When FeS in P4/nmm is calculated with PBE+D3(BJ), the density of electronic states g(E) within roughly 0.2 eV on either side of the Fermi level is 0.522 states/eV per atom and the mean Fermi speed is 3.109 10⁵ m/s.
We ran HSE06 hybrid DFT on tetragonal zircon bismuth vanadate(1 1 0) (7.7 Å film) and found that its valence band maximum below the vacuum level is 8.33 eV.
We ran HSE06@PBE on Ga2AlP2Sb(1 0 0) in I-4m2 (8.1 Å film) and found that its valence band maximum below the vacuum level is 5.10 eV.
We ran DFT (PBEsol) on the (001) surface of LiAgF4 in P21/c (4.0 Å film) and found that its surface energy σ is 0.22 J/m².
When As incorporated on the Si sublattice in PdNiGeSi in Pmn21 (1 in 8) is calculated with DFT (PBEsol), the density of electronic states g(E) within roughly 0.4 eV on either side of the Fermi level is 0.338 states/eV per atom.
When Ta4NbWC2N4 in Imm2 is calculated with revPBE, the density of electronic states g(E) within roughly 0.4 eV on either side of the Fermi level is 0.150 states/eV per atom.
When Zr substituting for Ti (site 3 of 3) in Ti3PtSi4 in Pm (1 in 12) is calculated with DFT (PBEsol), the lattice constant a is 4.935 Å, the unit cell dimension b is 3.719 Å, the lattice parameter c is 6.397 Å, the average bond length at the dopant site (7 nearest neighbors) is 2.662 Å and the volume change per atom is 1.383 %.
When a 2D sheet of MoSeTe in C2/m (1 layer) is calculated with GLLB-SC, the computed bandgap is 1.67 eV.
When TaNbV2O10 in Pm is calculated with r2SCAN meta-GGA (remark: doubtful), the average electron effective mass is 1.56 m0.
When InGaAl2S6 in Cm is calculated with r2SCAN meta-GGA (remark: doubtful: it includes the strain energy of another functional's geometry), the ΔH_mix relative to GaAlS3 (Cm) and InAlS3 (Cm) is -27.93 meV atom⁻¹.
We ran PET-OMAD-S (machine-learned potential) on MgZn2O3 in C2 and found that its V/N is 11.8 Å³/atom.
When a sheet of Hf4PtS8TeSe is calculated with r2SCAN+rVV10, the conduction band minimum below the vacuum level is 4.97 eV.